Simulation summary

crystal & symmetry & system & functional & remark & result \\
\hline
Sc$_{2}$TiCo$_{3}$ & P2/m & - & r2SCAN & doubtful & volume 14.7 A^3/atom \\
TiNb2Si2 & P4/mbm & - & WC & doubtful: it includes the strain energy of another functional's geometry & heat of formation -0.80 eV/atom \\
Rb2CdZrO4 & I-4 & - & MACE-MPA-0 (machine-learned potential) & - & elastic constant C$_{44}$ 13.54 GPa; Voigt-Reuss-Hill Poisson ratio ν$_{VRH}$ 0.355; longitudinal wave velocity of the polycrystalline aggregate 3.245 km s⁻¹; transverse wave speed c$_{T}$ in a polycrystalline solid 1.538 km s⁻¹; θ$_{D}$ from the mean sound velocity 186.1 K \\
Pt$_{2}$RhCu$_{3}$ & P4/mmm & - & PBEsol & - & lowest zone-centre optic mode frequency (negative when imaginary) 65.86 cm⁻¹ \\
LaIrAl & P-62m & - & PBEsol & - & incompressibility 111 GPa \\
ScGeSe$_{3}$ & Cmc2$_{1}$ & +1% isotropic strain within the (010) plane & rVV10 & - & lowest zone-centre optic mode frequency (negative when imaginary) 29.82 cm⁻¹ \\
ordered Mg$_{0.5}$Zn$_{0.5}$S & I$\bar{4}$2d & - & GW (G0W0 from r²SCAN) & - & computed bandgap 4.46 eV \\
NaKSeO4 & I-4 & - & PBEsol & - & volume 20.5 A^3/atom \\